First-principles data

PtZn2In in I-4m2
functional: DFT (r2SCAN)
ΔEf: -0.30 eV per atom

F6PbPd in R-3, no. 148, under biaxial strain of +1% in the (0001) plane
functional: DFT (r2SCAN)
static εr: 10.1

AlGa3N2P2 in Amm2, no. 38
functional: HISS
mean atomic volume: 15.0 Å³/atom

PdV2 in P4/nmm, no. 129, pressurized to 2 GPa
functional: DFT-PBEsol
remark: without LO-TO splitting
highest phonon wavenumber at q = 0 (without LO–TO splitting): 336 cm^-1

CSiTaV in P-3m1, no. 164
functional: DFT-PBEsol
remark: without LO-TO splitting
highest phonon wavenumber at q = 0 (without LO–TO splitting): 683 cm^-1

Hg2CuTi-type CoGaTi2
functional: OFR2
mean atomic volume: 13.9 Å³/atom

AsGa3InP3 in R3m, no. 160
functional: hybrid DFT (HSE06)
calculated Eg (direct): 1.154 eV

CdSnBr6 in R-3
functional: hybrid DFT (HSE06)
mean atomic volume: 30.6 Å³/atom

Ag2Al2SSeTe2 in C2, no. 5
functional: PET-OMAD-S (machine-learned potential)
speed of sound (shear waves, polycrystal): 1.810 km/s
elastic Debye temperature θD: 204.5 K

Bi2In2Se5 in P-3m1, no. 164
functional: HSEsol
calculated energy band gap: 0.00 eV

HfRh in Cmcm, no. 63
functional: hybrid DFT (HSE06)
density of electronic states g(E) within roughly 0.2 eV on either side of the Fermi level: 0.453 states/eV per atom
avg. Fermi velocity vF: 5.075 10⁵ m/s

HSY in P-6m2, no. 187
functional: PET-OMat-S (machine-learned potential)
mean atomic volume: 15.2 Å³/atom